According to optB88-vdW on rev-vdW-DF2 geometries, an ordered monolayer of the alkyne C8H6 (R-C≡CH → RCC* + ½ H2, R = phenyl) on adsorbate-free TiN(100) (molecules packed at 4.48 per nm², 2 to a cell) (remark: not checked against measurements; noisy by about 0.05 eV) has a bare-substrate work function of 3.19 eV. At the optB88-vdW on rev-vdW-DF2 geometries level, an ordered monolayer of the carboxylic acid C13H26O2 (R-COOH → RCOO* + ½ H2, R = dodecyl) on bare Cu(110) (3.72 molecules per nm², 1 per cell) (remark: not checked against measurements; noisy by about 0.05 eV) shows a bare-substrate work function of 4.77 eV.